Simulation summary

Ca2RuZn6 (space group P-3m1)
functional: DFT-LDA
mean atomic volume: 16.8 Å^3/atom

NaRhSe2 (space group No. 160)
functional: DFT (PBEsol)
mean atomic volume: 20.4 Å^3/atom